First-principles data

V_O+2H near the interface of a-SiO₂ on a-InGaZnO₄ (model 2), 0.5 Å into the a-SiO₂ from interface 2 by DFT-HSE06 (remark: one site in one model) => total spin magnetic moment (q = +2) 0.00 μ_B
an O dangling bond (backed by one Ge) near the interface of GeO2 on Ge(001), 5.0 Å into the amorphous GeO2 from interface 2 by DFT-HSE06 (remark: one site in one model) => total spin magnetic moment (q = 0) 1 μ_B, nearest-neighbor distance of the O atom, to Ge, charge state 0 1.775 Å, q_IAO(O), charge state 0 -0.44 e, peak single-atom spin from Hirshfeld population analysis, on O, in the 0 charge state 0.91 μ_B
a Si dangling bond (backed by three C) near the interface of SiO2 on 4H-SiC(11-20), 0.8 Å into the 4H-SiC from interface 1 by DFT-HSE06 (remark: one site in one model) => total spin magnetic moment (q = 0) 1 μ_B, nearest-neighbor distance of the Si atom, to C, charge state 0 1.823 Å, q_IAO(Si), charge state 0 0.81 e, peak single-atom spin from Hirshfeld population analysis, on Si, in the 0 charge state 0.56 μ_B
extra O atom at an interstitial site near the SiO₂/Si₃N₄ interface, depth of 2.9 Å in amorphous Si₃N₄ from interface 1, 2 Si neighbor(s) in charge state +1, 2 Si neighbor(s) in charge state -2 by DFT-HSE06 (remark: one site in one model) => total spin magnetic moment (q = +1) 1 μ_B, nearest-neighbor distance of the O atom, to Si, charge state +1 1.601 Å, q_IAO(O), charge state +1 -0.89 e, peak single-atom spin from Hirshfeld population analysis, on N, in the +1 charge state 0.41 μ_B
regular Si-Si bond with added NH near the interface of SiO2 on Si(001) (model 2), 1.9 Å on the silicon side of interface no. 1 by DFT-HSE06 (remark: one site in one model) => total spin magnetic moment (q = 0) 0.00 μ_B
an O vacancy near the interface of amorphous Al2O3 on amorphous InGa3Zn2O8, 1.2 Å into the amorphous Al2O3 from interface 1, at a site bonded to 2 Al + 1 Ga by DFT-HSE06 (remark: one site in one model) => total spin magnetic moment (q = +2) 0.00 μ_B, shortest Al–Ga separation across the vacancy, charge state +2 3.08 Å
H interstitial near the Al₂O₃/Al₀.₂₅Ga₀.₇₅N(0001) interface, in a-Al₂O₃, 2.4 Å from interface 1 with the Ga face (0001) of Al₀.₂₅Ga₀.₇₅N, relaxed with 1 O bond(s) at charge +1 and 3 Al bond(s) at charge -1 by DFT-HSE06 (remark: one site in one model; its depth differs with its charge) => total spin magnetic moment (q = +1) 0.00 μ_B, nearest-neighbor distance of the H atom, to O, charge state +1 0.973 Å, q_IAO(H), charge state +1 0.39 e
C on Se's site in free-standing monolayer SnSe (puckered) by DFT-HSE06 (remark: such sites, shapes and spins missed their lab check) => net spin magnetic moment (q = -2) 0.0 μ_B, dNN(C–Sn), q = -2 2.18 Å, net Bader charge of C in the -2 charge state -1.65 e
Bi adsorbed on free-standing single-layer 2H-MoSe₂ by DFT-HSE06 (remark: such sites, shapes and spins missed their lab check) => net spin magnetic moment (q = +1) 2 μ_B, dNN(Bi–Se), q = +1 2.70 Å, height of bismuth above the surface atomic plane of the 2D layer (charge state +1) 2.63 Å, net Bader charge of Bi in the +1 charge state 0.57 e, net spin magnetic moment (q = 0) 3 μ_B, dNN(Bi–Se), q = -1 3.33 Å
H_i near the a-Al₂O₃/a-InGaZn₄O₇ interface, depth of 3.9 Å in amorphous Al₂O₃ from interface 1, 1 O neighbor(s) in charge state +1, 2 Al neighbor(s) in charge state -1 by DFT-HSE06 (remark: one site in one model) => total spin magnetic moment (q = -1) 0.00 μ_B, nearest-neighbor distance of the H atom, to Al, charge state -1 1.693 Å, q_IAO(H), charge state -1 -0.27 e
O vacancy with 2 neighboring O replaced by 2 N, near the a-Al₂O₃/a-InGaZnO₄ interface, 6.4 Å into the a-InGaZnO₄ from interface 1 by DFT-HSE06 (remark: one site in one model) => total spin magnetic moment (q = +2) 0.00 μ_B
O_i near the a-HfO₂/a-InGaZn₄O₇ interface, 1.2 Å from interface 1 in a-HfO₂, bonded to 2 O for q = +2 and to 2 Hf + 1 Zn for q = -2 by DFT-HSE06 (remark: one site in one model; the defect moves or rebonds away from this site) => total spin magnetic moment (q = -2) 0.00 μ_B, nearest-neighbor distance of the O atom, to Hf, charge state -2 1.979 Å, q_IAO(O), charge state -2 -0.87 e
V_O near the a-HfO₂/a-SiO₂ interface, 0.3 Å from interface 1 in a-HfO₂, coordinated by 1 Hf and 1 Si by DFT-HSE06 (remark: one site in one model) => total spin magnetic moment (q = 0) 0.00 μ_B, shortest Si–Hf separation across the vacancy, charge state 0 2.86 Å
oxygen vacancy near the interface between Al₂O₃ and As-terminated In₀.₅Ga₀.₅As(001), 4.1 Å into the amorphous Al2O3 from interface 1, the upper As-terminated (001) face of In0.5Ga0.5As against Al2O3, at a site bonded to 3 Al by DFT-HSE06 (remark: one site in one model) => total spin magnetic moment (q = 0) 0.00 μ_B, smallest Al-Al interatomic distance across the vacant site (charge state 0) 2.61 Å
In_Mo in free-standing monolayer 2H-MoS₂ by DFT-HSE06 (remark: such sites, shapes and spins missed their lab check) => net spin magnetic moment (q = -2) 1 μ_B, dNN(In–S), q = -2 2.52 Å, net Bader charge of In in the -2 charge state 1.41 e
O vacancy with one extra H atom near the interface between (001)-oriented bixbyite In₂O₃ and an amorphous Al₂O₃ overlayer, 5.2 Å into the a-Al₂O₃ from interface 1 by DFT-HSE06 (remark: one site in one model; the passivant doesn't stay bonded at the defect) => total spin magnetic moment (q = +3) 0.00 μ_B, nearest-neighbor distance of the H atom, to O, charge state +3 0.962 Å, q_IAO(H), charge state +3 0.40 e
adatom of H on free-standing monolayer WS2 (2H) under 4% biaxial tension by DFT-HSE06 (remark: the same atoms are lower as another defect; such sites, shapes and spins missed their lab check) => net spin magnetic moment (q = +1) 0.0 μ_B, dNN(H–S), q = +1 1.35 Å, height of hydrogen above the surface atomic plane of the 2D layer (charge state +1) 1.23 Å, net Bader charge of H in the +1 charge state 0.10 e, net spin magnetic moment (q = -1) 0.0 μ_B, dNN(H–S), q = -1 1.40 Å
V_O near the a-HfO₂/a-In₂O₃ interface, 1.7 Å from interface 2 in a-HfO₂, coordinated by 3 Hf and 1 In by DFT-HSE06 (remark: one site in one model) => total spin magnetic moment (q = +2) 0.00 μ_B, smallest Hf-Hf interatomic distance across the vacant site (charge state +2) 3.35 Å
vanadium on W's site beside an adatom of H in free-standing monolayer 2H-WSe2 by DFT-HSE06 (remark: the same atoms are lower as another defect; such sites, shapes and spins missed their lab check) => net spin magnetic moment (q = 0) 0.0 μ_B, dNN(V–H), q = 0 1.72 Å, net Bader charge of V in the 0 charge state 1.26 e, dNN(H–V), q = 0 1.72 Å, net Bader charge of H in the 0 charge state -0.07 e, net spin magnetic moment (q = -1) 1 μ_B
near-interfacial oxygen vacancy in the HfO₂/Si(001) system, in amorphous HfO₂, 5.3 Å from interface 1 (HfO₂ on the top Si(001) surface), site bonded to 3 Hf by DFT-HSE06 (remark: one site in one model; the defect moves or rebonds away from this site) => total spin magnetic moment (q = +2) 0.00 μ_B, smallest Hf-Hf interatomic distance across the vacant site (charge state +2) 3.26 Å
interstitial O near the interface of Si4O5N2 on Si(001), 5.0 Å into the amorphous Si4O5N2 from interface 2, bonded to 1 N + 1 Si at charge 0, bonded to 2 Si at charge -2 by DFT-HSE06 (remark: one site in one model; its depth differs with its charge) => total spin magnetic moment (q = -1) 1 μ_B, nearest-neighbor distance of the O atom, to Si, charge state -1 1.663 Å, q_IAO(O), charge state -1 -0.80 e, peak single-atom spin from Hirshfeld population analysis, on N, in the -1 charge state 0.50 μ_B
H_i near the a-HfO₂/a-InGaZnO₄ interface, depth of 6.8 Å in amorphous InGaZnO₄ from interface 1, 1 O neighbor(s) in charge state +1, 1 O neighbor(s) in charge state -1 by DFT-HSE06 (remark: one site in one model) => total spin magnetic moment (q = +1) 0.00 μ_B, nearest-neighbor distance of the H atom, to O, charge state +1 0.969 Å, q_IAO(H), charge state +1 0.37 e
single Ti atom adsorbed on the S side of free-standing 2H Janus MoSSe monolayer by DFT-HSE06 (remark: such sites, shapes and spins missed their lab check) => net spin magnetic moment (q = +2) 2 μ_B, dNN(Ti–S), q = +2 2.44 Å, height of titanium above the surface atomic plane of the 2D layer (charge state +2) 1.54 Å, net Bader charge of Ti in the +2 charge state 1.43 e, net spin magnetic moment (q = +1) 3 μ_B, dNN(Ti–S), q = +1 2.44 Å
atomic bromine (one atom) on freestanding 1L 1H-WS₂ with one vacancy in the top S sublayer, where it lands from above by rev-vdW-DF2 on r2SCAN+rVV10 geometries => net spin moment 1 μ_B
germanium vacancy close to the interface between SiO₂ and Si₀.₇₅Ge₀.₂₅(001) strained to the Si lattice constant, 2.1 Å deep in Si₀.₇₅Ge₀.₂₅ from interface 1, site coordinated by 1 Ge and 3 Si by DFT-HSE06 (remark: one site in one model; the defect moves or rebonds away from this site) => total spin magnetic moment (q = 0) 0.00 μ_B, smallest Si-Si interatomic distance across the vacant site (charge state 0) 2.39 Å
Au on Mo's site in free-standing monolayer 2H-MoTe2 by DFT-HSE06 (remark: may be a broken-symmetry spin state; such sites, shapes and spins missed their lab check) => net spin magnetic moment (q = -2) 1 μ_B
an O vacancy near the interface of monoclinic ZrO2(001) on amorphous SiO2, 1.5 Å into the monoclinic ZrO2 from interface 1, at a site bonded to 3 Zr by DFT-HSE06 (remark: one site in one model) => total spin magnetic moment (q = -1) 1 μ_B, smallest Zr-Zr interatomic distance across the vacant site (charge state -1) 3.34 Å, peak single-atom spin from Hirshfeld population analysis, on Zr, in the -1 charge state 0.72 μ_B